First-principles data

Formula & Symmetry & System & expt. & Method & Calculated energy gap [eV] \\
\hline
Cu1 La1 O3 & #167 & - & - & HSE06 & 1.74 \\
As1 O4 Tl1 & #63 & - & - & G0W0 with spin-orbit coupling & 2.42 \\
Ta2O5 & Pmmn & - & Ta2O5 (phase not stated): band gap = 4.2 eV (300 K) & HSE06 & 3.91 \\
Ge5 Se4 Te1 & #12 & - & - & HSE06 & 0.34 \\
Nb2 O19 P3 Ta1 Ti2 & #1 & - & - & HSE06 & 3.68 \\
N5 Sc1 Zr3 & #8 & - & - & r2SCAN & 1.17 \\
Al3 Ca1 O16 Si5 Tl1 & #2 & - & - & HSE06 & 5.62 \\
Al4 Ca1 Mg1 N8 Sr4 & #5 & - & - & r2SCAN & 2.59 \\
Ti3WO6(PO4)2 & P1 & - & - & HSE06 & 3.50 \\
Rb3MoO5 & I4/mcm & - & - & r²SCAN+U & 1.76 \\
La2 Pb3 Rh4 & #64 & - & - & r²SCAN+rVV10 & 0.00 \\
O5 Sc2 Ti1 & #63 & - & - & r2SCAN & 3.63 \\
Ge1 Se2 & #43 & - & Ge1 Se2 (amorphous): optical gap = 2.25 eV & HSE06 & 2.48 \\
O4 Tl3 V1 & #121 & - & - & HSE06 & 1.86 \\
Cu7 Mg1 V10 & #38 & - & - & HSE06 & 0.00 \\
As1 Hf7 O16 & #1 & - & - & HSE06 & 3.08 \\
Cu2BeGeS4 & I-42m & - & - & HSE06 & 1.53 \\
B1 N3 Sn3 & #176 & - & - & r2SCAN & 0.50 \\
Al12 Cd1 O24 Sn5 & #6 & - & - & r²SCANh & 4.18 \\
Bi7 O32 Sr1 V8 & #1 & spin polarisation off & - & r2SCAN & 0.56 \\
Ge1 S2 & #43 & - & Ge1 S2 (amorphous): optical gap = 3.07 eV (298 K, Tauc gap) & HSE06 & 3.54 \\
K2BiNbO6 & R-3 & - & - & HSE06 & 3.25 \\
Bi1 O4 Y1 & #141 & - & - & HSE06 & 0.07 \\
Ge5 K1 Y4 & #63 & - & - & r2SCAN & 0.00 \\